Computed values

triclinic LaNiIrO<sub>6</sub> in P1, no. 1 | r²SCAN (remark: the magnetic order is undecided) | magnetization M 0.00 μB/atom
orthorhombic KSrP in Pnma, no. 62 | HSE | calculated bandgap 2.20 eV